[HISS] an O vacancy with added N near the interface of amorphous HfO2 on amorphous InGaZn4O7, 0.9 Å into the amorphous InGaZn4O7 from interface 2 (remark: one site in one model; a metastable level in HSE06; includes a wider rearrangement of the stack; the same calculation in HSE06 missed its lab check): E(+3/+2) − EV, with EV of amorphous InGaZn4O7 = 2.35 eV
[rev-vdW-DF2] the reaction RuOF4* + AlH3* → AlH3F* + RuOF3* on Ru(0001) (remark: this method missed its lab check): ETS − EIS, with the reactants adsorbed separately as the initial state = 0.11 eV
[DD-r2SCAN] diamond cubic Si (Fd-3m), N on Si's site next to Sn on Si's site, in its lowest form at each charge: trace of the relaxation volume tensor for q = -1, EF at the VBM = -12.9 Å^3, relaxation volume in charge state -1 with the Fermi level at the conduction band minimum = -10.2 Å^3, dE_f/dε_∥ ((001) biaxial strain, tension positive, charge state -1, EF = E_VBM) = 101 meV/%, strain derivative of the defect formation energy for uniaxial stress along [110] (tensile strain positive), charge state -1, EF at the VBM, minimum over defect orientations = -18 meV/%, upper limit over orientations of the formation energy vs. tensile strain slope, uniaxial stress along [110], charge -1, Fermi energy at the valence band edge = 113 meV/%
[r2SCAN+rVV10] amorphous AlOF, reaction Al(Me2amd)3* → Al vacancy + Al(Me2amd)3(g) (Me2amd = N,N'-dimethylacetamidinate) at a top Al atom (originally bonded to 4 F and 2 O), in a rebuilt form of the surface, 1.39 nm² cell (remark: not checked against measurements; a state may be metastable; one site of one small amorphous model): E_des of the etch product = 3.94 eV
[LC-ωPBE-D3(BJ)/SMD//B3LYP-D4] Si–N bond rupture upon H2SO4 attack on the silicon nitride model compound Si(NHSiH3)2F-NHSiH3 in aqueous media, 3 additional explicit water molecules, 1 M preassociated etchant, associative pathway (remark: this method missed its lab check; another path, with a much lower barrier, may be taken instead; ωB97M-V's Si-N barriers are far below those from measured etch rates): ΔG‡(25 °C, largest rise from reactants or any earlier minimum) = 27.9 kJ mol⁻¹, log₁₀(k_TST/s⁻¹) per bond (25 °C, [preassociated etchant] = 1 M) = 7.9
[r2SCAN ΔSCF on HSE06 geometries] o-HfO2(100) on a-Al2O3, mean line of the regular O atoms inside the orthorhombic HfO2 in a stack (remark: one small model of the interface): core-level O 1s binding energy (from the valence band maximum of orthorhombic HfO2, calibrated to one measured line) = 528.09 eV
[r2SCAN] low-density amorphous structure of InGaZnO4 at 5.24 grams per cubic centimetre, O atom (bonded to 3 In and 1 Ga at 2.08 to 2.17 Å), quenched, defect-free, sample ID 7 (remark: such values missed their lab check; a learned potential made the glass): nuclear quadrupole coupling constant C_Q of ¹⁷O = -2.63 MHz, EFG asymmetry parameter η = 0.80
[r2SCAN on r2SCAN+rVV10 geometries] clean (110) surface of NiAl, Si atom (in H7NSi3; bonded to 2 H and N, and to 2 Ni and Al of the surface) of reacted trisilylamine (split into H7NSi3 (on Al and Ni) and 2 × H (on Ni)), surface coverage 1.08 nm⁻² (remark: other products may be lower): ground-state Bader charge of Si = 1.81 e, Bader atomic charge q(Si) in the core-hole final state, hole charge counted = 0.84 e, adsorbate Bader electron gain in the core-hole state (overstates charge transfer) = 1.20
[PBEsol] 3C-carborundum, Ru-on-C substitution (Ru_C), charge state q = 0 (remark: from a small supercell, whose images affect the defect strongly): interatomic separation r(Ru-Si) for the 4 Si atoms closest to Ru = 2.17 Å, Ru–Si bond-stretching stiffness for each of the 4 Si atoms closest to Ru = 19.1 eV/Å²
[HSE06 + Boltzmann transport with a constant mean free path] TaRu (P4/mmm), r2SCAN structure (remark: not checked against measurements; the lattice has imaginary phonons at 295 K in one or more functionals): orbital contribution to the transverse MR ratio (3-axis avg., B·λ = 100 T·nm) = 0.37 %, orbital contribution to the transverse MR ratio (3-axis avg., B·λ = 1000 T·nm) = 18 %, ordinary (orbital) longitudinal magnetoresistance averaged over three axes at a field–mean-free-path product of 100 T nm = 0.17 %, ordinary (orbital) longitudinal magnetoresistance averaged over three axes at a field–mean-free-path product of 1000 T nm = 6.9 %
[r2SCAN + Boltzmann transport with a constant mean free path] ThCr2Si2-type SrCo2Si2 (I4/mmm), at the r2SCAN equilibrium geometry (remark: not checked against measurements): orbital contribution to the transverse MR ratio (3-axis avg., B·λ = 100 T·nm) = 0.51 %, orbital contribution to the transverse MR ratio (3-axis avg., B·λ = 1000 T·nm) = 15 %, ordinary (orbital) longitudinal magnetoresistance averaged over three axes at a field–mean-free-path product of 100 T nm = 0.085 %, ordinary (orbital) longitudinal magnetoresistance averaged over three axes at a field–mean-free-path product of 1000 T nm = 1.8 %
[harmonic transition-state theory on RPBE//rev-vdW-DF2] Al(CH3)3* dissociation to Al(CH3)2* and CH3* on the Al-terminated θ-CuAl2(001) surface at an acac precoverage of 2.2 nm⁻², 1.83 nm² cell, acac: acetylacetonate (remark: the layer has a lower arrangement that the search missed; the layer rearranges into a higher form than its reference, and a lower one may exist; the barrier may be too low, as DFT didn't follow the whole path; getting through the layer probably has a higher barrier; the reactant is unbound in this method, so this means little): log10 kf(200 °C) in s⁻¹ = -6.7, log10 kf(300 °C) in s⁻¹ = -3.9, log10 kf(400 °C) in s⁻¹ = -1.9